Within rev-vdW-DF2, an adlayer of dmbd on Ru(10-11) (1.59 nm² cell, dmbd: 2,3-dimethylbutadiene) is found to have a work function (0.6 per nm²) of 4.58 eV, a mean Bader charge per adsorbate (0.6 per nm²) of -0.40 e, a work function (1.3 per nm²) of 3.98 eV, a mean Bader charge per adsorbate (1.3 per nm²) of -0.54 e, a work function (1.9 per nm²) of 3.81 eV and a mean Bader charge per adsorbate (1.9 per nm²) of -0.50 e. Within rev-vdW-DF2, Cl/Mo(321) adlayer system with atomic Cl (surface cell area 1.11 nm²) is found to have a work function (0.9 per nm²) of 4.62 eV, a mean Bader charge per adsorbate (0.9 per nm²) of -0.59 e, a work function (3.6 per nm²) of 4.87 eV, a mean Bader charge per adsorbate (3.6 per nm²) of -0.59 e, a work function (5.4 per nm²) of 4.79 eV and a mean Bader charge per adsorbate (5.4 per nm²) of -0.59 e.